SiO2 (space group P41212), α-cristobalite structure, in shear on (011) along [100], other stresses relaxed; r2SCAN meta-GGA; shear component of the Cauchy stress at an imposed shear strain of 21%: 7.06 GPa; shear component of the Cauchy stress at an imposed shear strain of 24.5%: 8.19 GPa; shear component of the Cauchy stress at an imposed shear strain of 28%: 9.36 GPa; shear component of the Cauchy stress at an imposed shear strain of 31.5%: 10.6 GPa; shear component of the Cauchy stress at an imposed shear strain of 35%: 11.9 GPa; shear component of the Cauchy stress at an imposed shear strain of 38.5%: 13.4 GPa
zinc-blende cadmium telluride (space group No. 216), Ta-on-Cd substitution (Ta_Cd), N↑ − N↓ equivalent to 1 μB at q = +2 and 2 μB at q = +1; HSE06 hybrid DFT (remark: such values missed their lab check); relaxation energy in charge state +2, from the equilibrium geometry of charge state +1: 0.24 eV; Huang-Rhys parameter for charge state +2, from the relaxed geometry of charge state +1: 17; effective phonon energy ħΩ in charge state +2, along the +2/+1 configuration coordinate: 13 meV; relaxation energy in charge state +1, from the equilibrium geometry of charge state +2: 0.26 eV; Huang-Rhys parameter for charge state +1, from the relaxed geometry of charge state +2: 17; effective phonon energy ħΩ in charge state +1, along the +2/+1 configuration coordinate: 14 meV
HfF₄ (100) with one HfF₄ unit added, reaction HfI3* + F* → HfFI3(g) at the added Hf atom (originally bonded to 6 F), 1.52 nm² slab cell; HSE06-D3(BJ)//r²SCAN+rVV10 (remark: not checked against measurements); desorption energy of the volatile etch product: 1.74 eV
hydrogenated amorphous silicon, with 10% H (modelled as H12Si108), reaction Si-H + CH3OH → Si-OCH3 + H2 of one molecule with one Si-H bond, at one 1.5 Å bond picked as typical, with the attacked Si bonded to H at 1.50, Si at 2.33, Si at 2.35 and Si at 2.48 Å, and the leaving H to 1 Si; rev-vdW-DF2 on r²SCAN+rVV10 geometries (remark: barely checked against measurements; a learned potential made the glass; other bonds change too; probably about 0.2 eV too low, to judge by coupled cluster on molecules; the highest of 2 saddles); transition-state energy above the molecule's lowest state beside the bond: 2.18 eV
slab of Si(001) with an otherwise unterminated 2×1 surface, loss peak (mostly the Si-H stretch of SiH bonded to two Si and Sn) in the infrared difference spectrum (after less before, reacting groups only, field normal to the surface, 20 cm-1 line width) of the step H* + H* → H2(g) (at the two atoms of one dimer (Si-H and Sn-H)), 2.4 nm² per periodic cell; r²SCAN+rVV10 (remark: not checked against measurements; the product may have lower forms); IR intensity loss per cell (equivalent single line of the same peak height): 9.9 km/mol
adsorbed MoO(HCl)(NH₂)Cl₃ on β-phase Mo₂N(001) with a mixed Mo–N termination; rev-vdW-DF2 (remark: some starts fell apart, so it may be short-lived); net charge of the adsorbed species by Bader analysis: -1.99 e; adsorption-induced work function shift Δφ for a surface area of 1.08 nm² per adsorbate: -0.40 eV
substrate-free Hf₀.₅Zr₀.₅O₂ film with a thickness of 6 cation layers, cut parallel to the (001) plane of the polar Pca21 crystal, c-axis polar, Hf and Zr planes alternating, (1×2) cell, 2 OH⁻ adsorbed at the positive polar face and 2 H⁺ at the negative polar face, 1 Ba substituted for Hf and 1 O vacancy in each 53 Å² cell, dopants in the first cation layer of the positive polar face; r²SCAN on r²SCAN+rVV10 geometries (remark: not checked against measurements; includes a lasting rearrangement of the host); E_sol(Ba) per Ba, rocksalt BaO absorbed, monoclinic HfO₂ expelled: -1.842 eV per Ba
calcium- and silicon-codoped wurtzite GaN, with 8.33% and 8.33% of cation sites occupied, respectively, Ga₄₀Ca₄Si₄N₄₈ SQS (one configuration), (0001) film strained biaxially by -2%, homogeneous +P to -P or reverse switching through the layered hexagonal structure; r²SCAN+rVV10; volume per cation site (TS): 23.48 Å^3; c/a ratio at the transition state: 1.756; calculated energy gap (at the transition state): 1.5 eV